1. AlN2Sc (C2/m): r²SCAN ΔEf -1.67 eV atom⁻¹
2. CuS2Zn (Pmc21): PET-OMAD-S (machine-learned potential) lowest zone-center optical phonon frequency (negative if imaginary) 68.40 cm⁻¹
3. Au8S (Immm): rev-vdW-DF2 N(E) within ~0.2 eV of EF 0.336 states/eV per atom
4. O6Pb2TiZr (Amm2): mBJ calculated electronic band gap 3.17 eV